DFT-PBEsol predicts that MnPd4Ag (P-1) has a computed bandgap of 0.0 eV. r2SCAN+D3(BJ)-ATM gives Ti3B2O (C2/c) a computed bandgap of 0.0 eV. DFT-HSE06 gives Mg2In4AlZnSn4 (I222) (-1.5% biaxial strain in the (010) plane) a computed bandgap of 0.0 eV. HSE06+D3 predicts that carbon monoxide (Pnma) (at 0.5 GPa) has a computed bandgap of 7.3 eV.